Formula  Symmetry  System  Functional  Theoretical band gap [eV]
SnSi2  Imm2  on the lattice of GeSi2  DFT-r2SCAN  0.17
ordered ZrTaSi0.25Ge0.75  Amm2  -  HSE03  0.00
ordered Sr0.5Ca0.5O2  C2  -  DD-r2SCANH  6.96
NaRa2O6Br  Fm-3m  -  N12-SX  2.89
TiPt2Se3Te3  P3m1  -  DFT (LDA)  0.00
ordered LiGa0.5Al0.5Se2  I-42m  -  DFT-HSE06  2.70
BSeF  R3m  -  DFT (LDA)  3.09
ordered Ba0.5Ca0.5Te  P4/mmm  -  DFT-HSE06  2.32